DFT results

polar orthorhombic (Pca21) Hf0.5Zr0.5O2, (011) film at +3% biaxial strain, one quasi-random Hf16Zr16O64 cell, uniform polarization reversal with the polar and spacer layers swapping roles
functional: HSE06 on r²SCAN+rVV10 geometries
remark: not checked against measurements; may be too low, as this method's own top may lie elsewhere
activation barrier for ferroelectric switching: 17.7 meV per formula unit

ZnO (wurtzite), Be content 8.33% of cation sites, Zn44Be4O48 SQS (one configuration), (0001) film strained biaxially by +2%, homogeneous +P to -P or reverse switching through the layered hexagonal structure
functional: r²SCAN+rVV10
mean anion displacement between the two polarization states, relative to the cations: 1.104 angstrom
mean effective charge of an anion over its switching displacement: -2.05 e

the reaction Mo((CH3)3CN)2(N(CH3)2)2* → Mo((CH3)3CN)(N(CH3)2)2* + (CH3)3CN* on Mo(321) precovered with 5.4 Si per nm², 1.67 nm² cell
functional: r²SCAN+rVV10//rev-vdW-DF2
remark: the same calculation in rev-vdW-DF2 missed its lab check on clean surfaces' barriers; the clean surface's value is doubtful
ΔΔE_TS (covered − clean, each vs. gas phase): 2.72 eV

atomic Ni adsorbed on Ni-terminated δ-Ni2Si(100) (axes b < a < c) precovered with 15.3 Si per nm², 1.05 nm² cell
functional: r²SCAN+rVV10//rev-vdW-DF2
remark: the same calculation in rev-vdW-DF2 missed its lab check on clean surfaces
formation energy referenced to solid Ni: -0.46 eV
adsorption energy relative to that on the clean surface (positive = destabilized): -0.66 eV

reaction Cu(hfac)2(g) + HCOOH(g) → Cu(s) + 2 Hhfac(g) + CO2(g), Hhfac: hexafluoroacetylacetone (enol), hfac: hexafluoroacetylacetonate
functional: ωB97M(2) with measured sublimation enthalpies
remark: the same calculation in ωB97M-V missed its lab check
reaction enthalpy at 298 K: -0.90 eV

ZnTe (F-43m) with N on 3.12% of the Te sites (5.6×10²⁰ cm⁻³), periodic array of neutral dopants, at the undoped r2SCAN+rVV10 lattice
functional: DFT (r2SCAN)
remark: not checked against measurements
Δ(E_V − E_F) due to SOC for the undoped host with rigid bands at the same hole concentration p: 0.132 eV

a layer of atomic O on the stepped Rh(211) surface, 5.6 O atoms/nm²
functional: r²SCAN+rVV10 on rescaled rev-vdW-DF2 geometries
remark: the same calculation in rev-vdW-DF2 missed its lab check on pure metals; the slab may have a lower magnetic state
integral adsorption energy per O atom relative to gaseous H2O − H2, negative if exothermic: 0.26 eV

BN (F-43m), vanadium-on-boron substitution, charge 0, spin 1, about Td symmetry, nucleus: B with 4 N at 1.55 to 1.57 Å, 4.44 Å from the atom with the most spin, mean of 12 alike
functional: r²SCAN on HSE06 geometries
¹¹B quadrupolar coupling constant C_Q: -0.11 MHz
Voronoi atomic spin population ρ: 0.000 electrons